Simulation summary

We ran DFT-PBEsol on Mo6GaGe (Pm-3, #200) and found that its formation energy is -0.21 eV per atom.